First-principles data

We ran r²SCAN on tetragonal titanium niobium tin arsenide TiNbSn2As2 (space group P4mm) and found that its formation energy is -0.2 eV/atom. We ran WC on Y2Se3 (space group C2/m) (remark: doubtful: it includes the strain energy of another functional's geometry) and found that its formation energy is -1.9 eV/atom. We ran DFT-LDA on orthorhombic calcium zinc sulfide CaZn3S4 (space group Amm2) (remark: doubtful: it includes the strain energy of another functional's geometry) and found that its formation energy is -1.1 eV/atom. We ran GGA-PBEsol on hexagonal HfWCS (space group P-6m2) and found that its formation energy is -0.7 eV/atom. When trigonal HgZn3S2Te2 (space group P3m1) is calculated with GGA-PBEsol, the formation energy is -0.4 eV/atom. When ScAuO (space group P4/nmm) is calculated with MS0, the formation energy is -2.3 eV/atom. We ran rVV10 on Ni5PTe2 (space group I4/mmm) and found that its formation energy is -0.2 eV/atom. When Ga2AlN2P (space group Cm) is calculated with PET-OMAD-S (machine-learned potential), the formation energy is -0.6 eV/atom. When W3S5Se (space group P3m1) is calculated with r²SCAN+D3(BJ), the formation energy is -0.9 eV/atom. When elpasolite K2NaInF6 is calculated with PBEsol+D3, the formation energy is -3.0 eV/atom. We ran optPBE-vdW on rhombohedral yttrium copper selenide YCuSe2 (space group R-3m) and found that its formation energy is -1.2 eV/atom. We ran SOGGA on CsSrP (space group R-3m) and found that its formation energy is -0.4 eV/atom. We ran PET-OMat-S (machine-learned potential) on tetragonal yttrium iron phosphide YFe2P2 (space group I4/mmm) and found that its formation energy is -1.0 eV/atom. We ran WC on Ge5Si3C6 (space group Cm) (remark: doubtful: it includes the strain energy of another functional's geometry) and found that its formation energy is 0.4 eV/atom. When Ta2AuZn (space group Cmm2) is calculated with optB88-vdW, the formation energy is -0.1 eV/atom. We ran r²SCAN on tetragonal ordered Pd2Si0.75Ge0.25 (space group I4mm) and found that its formation energy is -0.6 eV/atom. We ran MACE-MPA-0 (machine-learned potential) on MgHgS2 (space group Cm) and found that its formation energy is -0.8 eV/atom. When Li3HF2 (space group Immm) is calculated with RPA@r²SCAN, the formation energy is -2.3 eV/atom. When orthorhombic InBNP (space group Pmc2_1) is calculated with DFT-LDA (remark: doubtful: it includes the strain energy of another functional's geometry), the formation energy is -0.2 eV/atom. When hexagonal Ag-Cu compound AgCu2 (space group P6_3/mmc) is calculated with MACE-MPA-0 (machine-learned potential), the formation energy is 0.1 eV/atom. We ran HSE on Ti4GaSn (space group C2/m) and found that its formation energy is -0.4 eV/atom. We ran r²SCAN on monoclinic InB3As2Sb2 (space group C2) and found that its formation energy is 0.3 eV/atom. When triclinic lanthanum lutetium tungsten oxide LaLu5WO12 (space group P1) is calculated with GGA-PBEsol, the formation energy is -3.3 eV/atom. We ran optB88-vdW on CdIn2SiAsP3 (space group Cm) (remark: doubtful: it includes the strain energy of another functional's geometry) and found that its formation energy is -0.2 eV/atom. We ran PET-MAD-S 1.6 (machine-learned potential) on Al5B2P2As5 (space group R3m) and found that its formation energy is -0.3 eV/atom. We ran r²SCAN on trigonal magnesium yttrium platinum silicide MgYPt2Si2 (space group P-3m1) and found that its formation energy is -1.0 eV/atom. Measurements on AlPO4 (phase not stated) find a formation enthalpy of -1733.8 kJ/mol (single crystal, 298 K). When β-cristobalite AlPO4 (space group F-43m) is calculated with r²SCAN, the formation energy is -2.8 eV/atom. We ran r²SCAN+SOC on trigonal Ca-La-Ir-Cu compound CaLaIrCu (space group P3m1) and found that its formation energy is -0.4 eV/atom. When rhombohedral Sn5SSe3Te (space group R3m) is calculated with r²SCAN, the formation energy is -0.4 eV/atom. When rhombohedral calcium palladium arsenide Ca2Pd3As (space group R-3m) is calculated with HSE, the formation energy is -0.9 eV/atom. When K2GeF2Cl4 (space group I4/mmm) is calculated with r²SCAN, the formation energy is -2.0 eV/atom. When rhombohedral strontium rhenium fluoride SrReF6 (space group R-3) is calculated with optB88-vdW (remark: doubtful: it includes the strain energy of another functional's geometry), the formation energy is -2.9 eV/atom.